First-principles data

SnSSe in Cm, 2D sheet, 1-layer; PBE+D3(BJ); cleaving energy: 0.33 J/m^2
BiSbSeTe$_2$ in R3m, 2D sheet, 1-layer; PBE+D3(BJ); cleaving energy: 0.45 J/m^2
2H-TaS$_2$, 2D sheet, number of layers: 2; PBE+D3(BJ); cleaving energy: 0.58 J/m^2
Sb$_2$S$_3$ in C2/m, 2D sheet, number of layers: 2; PBE+D3(BJ); cleaving energy: 0.32 J/m^2